MgInBO4 (Pnma) by DFT (r2SCAN) -> heat of formation -2.5 eV atom⁻¹
K2LiAgP2O7 (C222_1) by DFT (r2SCAN) -> cell volume per atom 14 A^3/atom
YBiO4 (P4212), (201) surface by HSE06, as a correction to r2SCAN+rVV10 -> HSE06 ionisation potential (IP) 8.20 eV, EA (HSE06, most stable surface) 5.59 eV
NaSr2Ta5O10 (sodium strontium tantalum oxide) (P2_1/m) by hybrid DFT (HSE06) -> calculated E_gap 1.8 eV
ZrOsP (zirconium osmium phosphide) (P-62m), (10-11) slab by DFT (r2SCAN) -> surface energy γ 1.9 J/m2
Ta7Ni18Pd3 (P21/m) by DFT (r2SCAN) -> cell volume per atom 13 A^3/atom
CaAgMo2O8 (calcium silver molybdenum oxide) (P1), NM calculation by r2SCAN+U -> heat of formation -1.9 eV atom⁻¹
Cs2ZnO2 (cesium zinc oxide) (I4/mmm), ion: Cu, by: interstitial, directions: 1 by r2SCAN+rVV10 (on a learned potential's structures, which DFT didn't relax again where its forces were small, with any size correction from that potential's own relaxations) -> lowest energy barrier for long-range migration of interstitial Cu 1.14 eV
half-Heusler MgCuSb by DFT (r2SCAN) -> heat of formation -0.3 eV atom⁻¹
Zn3SbTe2 (Cmc2_1) by r2SCAN+rVV10 -> cell volume per atom 28 A^3/atom
Sc2Hf3Pt3Cu2Sn5 (C2), (31-2) slab by DFT (r2SCAN) (remark: may be polar) -> surface energy γ 1.8 J/m2
CrSb2O6 (C2/c) by r2SCAN+U -> cell volume per atom 12 A^3/atom